| Crystal | Symmetry | Case | Functional | Remark | Seebeck coefficient at 600 K (doping 1e+18 per cm³) [μV/K] | Seebeck coefficient at 600 K (doping 1e+19 per cm³) [μV/K] | Seebeck coefficient at 600 K (doping 1e+20 per cm³) [μV/K] | Seebeck coefficient at 600 K (doping 1e+21 per cm³) [μV/K] |
|---|---|---|---|---|---|---|---|---|
| orthorhombic Ag2GeSiTe4 | Fmm2, orthorhombic | p-type carriers | r2SCAN+SOC | The undoped crystal's own electrons and holes change the coefficient by 10 μV/K or more up to 10¹⁸ per cm³ at 300 K, up to 10¹⁹ at 600 K and up to 10²⁰ at 900 K, and the second set's often at heavier doping and lower temperature too. Those values, of which some even have their sign reversed, hang on the gap, and on giving electrons and holes the same relaxation time. r2SCAN usually makes a gap too narrow. HSE06 gives these bands a gap of 0.41 eV | -4 | 140 | 180 | 86 |